monolayer GeS in the SnS structure, at +2% strain along the zigzag axis with the other axis held, uniform polarization reversal at fixed lattice; HSE06 on r²SCAN+rVV10 geometries (remark: not checked against measurements; not at this method's own saddle); barrier to polarisation reversal 543.60 meV per 4-atom cell
an SnS-type monolayer of SnS, at +4% strain along the zigzag axis with the other axis held, uniform polarization reversal at fixed lattice; r2SCAN (remark: not checked against measurements); barrier to polarisation reversal 149.40 meV per 4-atom cell
an SnS-type monolayer of SnSe, at +4% biaxial strain, uniform polarization reversal at fixed lattice; r²SCAN+rVV10 (remark: not checked against measurements); barrier to polarisation reversal 122.72 meV per 4-atom cell
monolayer GeSe in the SnS structure, coherent single-domain switching under +4% biaxial strain, lattice vectors fixed; PBEsol (remark: not checked against measurements); barrier to polarisation reversal 50.99 meV per 4-atom cell
monolayer SnTe in the SnS structure, coherent single-domain switching under +4% biaxial strain, lattice vectors fixed; HSE06 on r²SCAN+rVV10 geometries (remark: not checked against measurements; not at this method's own saddle); barrier to polarisation reversal 36.31 meV per 4-atom cell